Simulation summary

DD-RSH-CAM with spin-orbit coupling predicts that LuBO₃ [P6₃/m] has an offset of the lowest direct gap above the band gap calculated with DD-RSH-CAM of 0.01 eV.